Compound, System, Method, Remark, Result
clean Ti(0001), "surface Ti atom (bonded to 9 Ti, and to 3 C of the adsorbate; 0.2 Å above the adsorbate-free surface's top heavy atom) beside reacted acetylacetone (enol) (split into C5H7O (on Ti), O (on Ti) and H (on Ti)), coverage 0.84 × 10¹⁴ cm⁻²", PBEsol ΔSCF on r²SCAN+rVV10 geometries, "its lab check passed, but had no case like this; other products may be lower", "core-level Ti 2p3/2 binding energy (from the Fermi level, calibrated to one measured line) 453.75 eV; core-level Ti 2p3/2 binding-energy shift (relative to the substrate's own line) 0.01 eV"
bare TiN(100), "surface Ti atom (bonded to 5 N, and to N of the adsorbate; level with the adsorbate-free surface's top heavy atom; one of 2 alike) beside the adsorbed product of the step SiH(NMe2)3 → SiH(NMe2)2* + NMe2*, coverage 0.86 per nm²", RPBE ΔSCF on r²SCAN+rVV10 geometries, "its lab check passed, but had no case like this; the program warned about the relaxation's electronic state; its calibration, in a metal, may not carry over; the product may have lower forms", "core-level Ti 2p3/2 binding energy (from the Fermi level, calibrated to one measured line) 454.96 eV"